DFT results

- hexagonal Ti₂AlC(0001)/orthorhombic SnS(100): r2SCAN+rVV10 shortest interfacial contact distance 2.37 Å, interface dipole barrier 0.734 eV
- tetragonal ThOSe(001)/orthorhombic LaOS(201): r2SCAN+rVV10 separation work 0.885 J/m², shortest interfacial contact distance 2.22 Å, interface dipole barrier 1.68 eV
- body-centered cubic Mo(110)/hexagonal PbI₂(0001), coincidence cell 2: r2SCAN+rVV10 shortest interfacial contact distance 2.77 Å, interface dipole barrier 0.299 eV
- body-centered cubic Li(100)/cubic Ca(100): r2SCAN+rVV10 separation work 0.867 J/m², shortest interfacial contact distance 3.05 Å, ΔΦ (film relative to the substrate) 0.142 eV
- CaMg5As4 [P-3m1]: HSE06 calculated bandgap energy 1.67 eV
- hexagonal WN(0001)/polar orthorhombic ZrO₂(210): r2SCAN+rVV10 shortest interfacial contact distance 1.97 Å, interface dipole barrier 1.46 eV
- hexagonal Re(0001)/rhombohedral Ba₃As₂O₈(0001), coincidence cell 2: r2SCAN+rVV10 (remark: this method failed a lab check: work of separation) separation work 0.622 J/m²
- HfSiO₄(100)–Au(111) interface: r2SCAN+rVV10 interfacial distance 2.23 Å
- face-centered cubic Al(110)/monoclinic Zn₃Mo₂O₉(001): r2SCAN+rVV10 (remark: this method failed a lab check: work of separation) separation work 1.19 J/m²
- tetragonal WSi₂(001)/cubic NaF(100): r2SCAN+rVV10 shortest interfacial contact distance 2.76 Å, interface dipole barrier 1.45 eV
- fcc Cu(100)/orthorhombic Gd₃GaO₆(110): r2SCAN+rVV10 shortest interfacial contact distance 2.08 Å, interface dipole barrier 1.71 eV
- orthorhombic FeAl₆(100)/orthorhombic Zn₂SnO₄(100) [spinel (110)] interface: r2SCAN+rVV10 with HSE06 band edges (remark: this method failed a lab check: a barrier's change between two metals on one substrate) Schottky barrier to the conduction band -0.149 eV, Schottky barrier to the valence band 2.97 eV
- Ni on Si(001): r²SCAN interface energy E_int -1.03 J/m²
- P63/mmc Sm(0001) on Fm-3m BaF2(111): r2SCAN+rVV10 (remark: this method failed a lab check: work of separation) separation work 0.671 J/m²
- In(101)/monolayer BiOCl: r2SCAN+rVV10 ideal work of separation (unrelaxed) 0.285 J/m², interlayer distance 3.29 Å, work function Φ of the contact 3.93 eV, vacuum level change (sheet-covered minus bare surface) 0.413 eV
- D8m W₅Si₃(101)/trigonal CaMg₂Sb₂(0001): r2SCAN+rVV10 shortest interfacial contact distance 2.79 Å, interface dipole barrier 1.24 eV
- cubic SiGe(110)/tetragonal CdZnTe₂(100) [zincblende (110)]: r2SCAN+rVV10 separation work 1.10 J/m², shortest interfacial contact distance 2.33 Å, interface dipole barrier 0.606 eV
- face-centered cubic Au(110)/rhombohedral RbHoS₂(10-14) interface: r2SCAN+rVV10 with HSE06 band edges (remark: this method failed a lab check: a barrier's change between two metals on one substrate; 4f levels left out) Schottky barrier to the conduction band 1.00 eV, Schottky barrier to the valence band 2.15 eV
- tetragonal SnO₂(110)/monoclinic TiS₃(10-1): r2SCAN+rVV10 separation work 0.485 J/m², shortest interfacial contact distance 2.33 Å, interface dipole barrier 0.297 eV
- Pnma Ni2Ge(001) on Fm-3m BaO(100): r2SCAN+rVV10 (remark: this method failed a lab check: work of separation) separation work 1.56 J/m²
- cubic LiCl(100)/cubic BaSnO₃(100): r2SCAN+rVV10 separation work 0.811 J/m², shortest interfacial contact distance 1.98 Å, interface dipole barrier 0.697 eV
- Cr3Si on InAlAs2(110): r²SCAN interface energy E_int 2.31 J/m²
- tetragonal Nd₂O₂Te(103)/tetragonal Dy₂O₂Te(103): r2SCAN+rVV10 separation work 1.90 J/m², shortest interfacial contact distance 2.22 Å, interface dipole barrier -0.359 eV
- LiGaO₂(010)–Pd(001) interface: r2SCAN+rVV10 with HSE06 band edges Schottky barrier to the conduction band 2.13 eV